At the HSE06 level, trigonal Ag7Ga2 (P-3m1) shows a theoretical band gap of 0.0 eV.
At the DD-RSH-CAM level, monoclinic C5H5ClIAs (P21/m) (external pressure of 1 GPa) shows a theoretical band gap of 4.2 eV.
At the AM05 level, cubic Sn3P4 (P-43m) (biaxial ε_∥ = +1.6%, (111) plane) shows a theoretical band gap of 0.7 eV.
At the HSE06 level, tetragonal Ga5P2AsSb2 (I-4m2) (keeping the In5P2AsSb2 lattice) shows a theoretical band gap of 0.0 eV.
At the HSE06 level, monoclinic Na2CdGeSe3Te (Cm) shows a theoretical band gap of 1.5 eV.
At the PBEsol level, Co7Ni2Cu (P3m1) (-3.6% uniaxial strain along [0001]) shows a theoretical band gap of 0.0 eV.
At the PBEsol+DMFT level, tetragonal Ca2FeMoO6 (P4/mmm) (keeping the Sr2FeMoO6 lattice) shows a theoretical band gap of 0.0 eV.
According to HSE06, rock-salt UAs has a theoretical band gap of 0.0 eV. Experiment gives it a band gap of 0 eV (a metal, no gap).
At the rMGGAC level, CoNiW2P4 (P-3m1) shows a theoretical band gap of 0.0 eV.
At the B3LYP level, monoclinic Mg2SnCdSe4 (C2/m) (biaxial ε_∥ = +0.75%, (010) plane) shows a theoretical band gap of 1.2 eV.
At the r2SCAN level, trigonal CoNi2Sn3 (P-3m1) shows a theoretical band gap of 0.0 eV.
According to HSE06, orthorhombic Mg4LaZn (Pmma) has a theoretical band gap of 0.0 eV.
According to r2SCAN, MgZnHg4S6 (Cm) (on the lattice of MgZnHg4Se6) has a theoretical band gap of 0.4 eV.
According to DD-RSH-CAM, orthorhombic Ga2O3 (Pnma) has a theoretical band gap of 5.2 eV. In experiments on Ga2O3 (monoclinic, C2/m), the band gap is 4.9 eV.
According to AM05, tetragonal HfV2WO10 (P4) (external pressure of 10 GPa) has a theoretical band gap of 1.1 eV.
At the HSE06 level, La2CoLiC (P4/mmm) shows a theoretical band gap of 0.0 eV.
At the PBEsol level, trigonal Ga3PAsSb (P3m1) (P3m1-type order, 8% pairs of dissimilar atoms) shows a theoretical band gap of 0.0 eV.
At the HSE06 level, orthorhombic Cu4Sn2BiSb (F222) shows a theoretical band gap of 0.0 eV.
According to DD-RSH-CAM, α-SnSe (shear strain of +1.2% between the [100] and [010] directions) has a theoretical band gap of 1.0 eV. As measured, unstrained SnSe (orthorhombic, Pnma) has a band gap of 0.9 eV.
At the DD-r2SCANH level, Cd4Ga6O12S (I-43m) shows a theoretical band gap of 4.6 eV.
At the HSE06+D3(BJ) level, monoclinic RuO4 (C2/c) shows a theoretical band gap of 3.5 eV.
According to HISS, monoclinic Pd2Ni2SnGe (C2/m) has a theoretical band gap of 0.0 eV.
At the DD-r2SCANH level, C6H9N3S2 (P21) (+3% biaxial strain in the (001) plane, other dimensions held) shows a theoretical band gap of 4.3 eV.
According to r2SCANh, C5H10N2O2 (C2/c) has a theoretical band gap of 6.6 eV.